Computed values

DFT (PBEsol) gives tetragonal PdAg8 (No. 139) a formation energy of -0.03 eV/atom. r2SCAN meta-GGA predicts that tetragonal BaNiRuGe2 (No. 119) has a formation energy of -0.52 eV/atom. DFT-LDA predicts that Hf2CrSi2 (P4/mbm) (remark: doubtful: it includes the strain energy of another functional's geometry) has a formation energy of -0.68 eV/atom. BLYP gives cubic Ti4Mn4Co4SnGe3 (No. 215) (remark: doubtful: it includes the strain energy of another functional's geometry) a formation energy of -0.21 eV/atom. DFT (PBEsol) predicts that Sc4Ni6SiGe (P-3m1) has a formation energy of -0.74 eV/atom. HSE06 hybrid DFT predicts that tetragonal Ag4Cu (No. 123) (remark: doubtful: it includes the strain energy of another functional's geometry) has a formation energy of 0.04 eV/atom. DFT (PBEsol) predicts that rhombohedral Pd8Ga6SnGe (No. 146) has a formation energy of -0.64 eV/atom. vdW-DF2 gives tetragonal CsRbK2Ca4Sb4 (No. 107) a formation energy of -0.96 eV/atom.